Calculated properties

Task: estimate the GGA-PBEsol result for In4Co [Ccce, No. 68] (on the lattice of CoSn4) (remark: doubtful).
Answer: magnetic moment per atom 0.0 μB/atom